First-principles data

| Formula | Case | Method | Remark | Result |
|---|---|---|---|---|
| 8-formula-unit CaTiO₃ perovskite supercell with 5 Hf substituted for Ti | stress-free P1 structure, one SQS configuration, axes of the pseudocubic cell with a ≤ b ≤ c | PBEsol on r2SCAN+rVV10 geometries | not checked against measurements | mean Hf Born charge Z* parallel to a 6.04 e; site-averaged b-axis Born effective charge of hafnium 5.69 e; mean Born effective charge Z*_cc of Hf 5.78 e; mean O Born charge Z* parallel to a -2.81 e; site-averaged b-axis Born effective charge of oxygen -2.72 e; mean Born effective charge Z*_cc of O -2.75 e |
| coherent, periodic (110) multilayer of perovskite-phase SrTiO₃ and CaHfO₃ | 1 and 1 cation planes in turn, stress-free, space group Ccc2, pseudocubic axes a ≤ b | PBEsol on r2SCAN+rVV10 geometries | not checked against measurements | mean Hf Born charge Z* parallel to a 6.13 e; site-averaged b-axis Born effective charge of hafnium 6.13 e; mean Born effective charge Z*_cc of Hf 5.59 e; mean Ti Born charge Z* parallel to a 5.78 e; site-averaged b-axis Born effective charge of titanium 5.78 e; mean Born effective charge Z*_cc of Ti 4.95 e |
| 8-formula-unit CaTiO₃ perovskite supercell with 1 Hf substituted for Ti | stress-free, space group P1, pseudocubic axes a ≤ b ≤ c | PBEsol on r2SCAN+rVV10 geometries | not checked against measurements | mean Hf Born charge Z* parallel to a 6.28 e; site-averaged b-axis Born effective charge of hafnium 6.28 e; mean Born effective charge Z*_cc of Hf 6.40 e; mean O Born charge Z* parallel to a -3.02 e; site-averaged b-axis Born effective charge of oxygen -3.02 e; mean Born effective charge Z*_cc of O -3.00 e |